Ir$_3$CoY$_2$ [R$\bar{3}$m, #166] by r2SCAN -> ΔH$_f$ -0.74 eV/atom
CrMgCa$_2$N$_4$ [Pmn2$_1$, #31] by r2SCAN -> ΔH$_f$ -0.97 eV/atom
Mn$_2$Na$_{14}$O$_9$ [P$\bar{3}$, #147] by r²SCAN+U -> ΔH$_f$ -1.53 eV/atom
ZnMgTe$_2$ [P3m1, #156] by r²SCAN+rVV10 -> ΔH$_f$ -0.75 eV/atom
CoSb$_2$O$_4$ [P4$_2$/m, #84] by r²SCAN+U -> ΔH$_f$ -1.45 eV/atom
Mg$_2$SeS [I$\bar{4}$2d, #122] by r2SCAN -> ΔH$_f$ -1.55 eV/atom
6H-perovskite Ru$_2$CaBa$_3$O$_9$ by r2SCAN -> ΔH$_f$ -2.38 eV/atom
ZrAsO$_4$ [Cm, #8] by r2SCAN -> ΔH$_f$ -2.49 eV/atom
stephanite (Ag$_5$SbS$_4$) by r2SCAN -> ΔH$_f$ -0.18 eV/atom
alpha-V$_2$Sr$_2$O$_7$ by r2SCAN -> ΔH$_f$ -3.03 eV/atom
double perovskite OsInSr$_2$O$_6$ by r2SCAN -> ΔH$_f$ -2.23 eV/atom
TaSbO$_4$ [Pnna, #52] by r2SCAN -> ΔH$_f$ -2.42 eV/atom
MoTa$_2$SeS$_5$ [Cm, #8] by r²SCAN+rVV10 -> ΔH$_f$ -1.08 eV/atom
Mo$_3$Fe$_2$O$_8$ [Cmc2$_1$, #36] by r²SCAN+U -> ΔH$_f$ -1.78 eV/atom
Cu$_6$GeWS$_8$ [P6$_3$mc, #186] by r2SCAN -> ΔH$_f$ -0.48 eV/atom
Mn$_2$Ca$_3$O$_7$ [Cmc2$_1$, #36] by r²SCAN+U -> ΔH$_f$ -2.68 eV/atom
CrCu$_2$S$_4$ [I$\bar{4}$2m, #121] by r²SCAN+rVV10 -> ΔH$_f$ -0.43 eV/atom
Sr2PtTiO6 [I4/m] by r2SCAN -> ΔH$_f$ -2.59 eV/atom
AgBiTeSe [P63mc] by r²SCAN+rVV10 -> ΔH$_f$ -0.23 eV/atom
BaO$_6$ [C2/c, #15] by r2SCAN -> ΔH$_f$ -0.81 eV/atom
In$_2$Cu$_2$Se$_3$S [C2, #5] by r2SCAN -> ΔH$_f$ -0.58 eV/atom
orthorhombic PrZr2F11 [Ibam, No. 72] by r2SCAN -> ΔH$_f$ -4.15 eV/atom
Ga$_2$Te$_3$ [Imm2, #44] by r²SCAN+rVV10 -> ΔH$_f$ -0.37 eV/atom [expt.: Ga2Te3 (F-43m): formation enthalpy -193 kJ/mol, or -0.40006 eV/atom (298 K, calorimetry)]
TiHf$_7$O$_{16}$ [P$\bar{1}$, #2] by r2SCAN -> ΔH$_f$ -3.73 eV/atom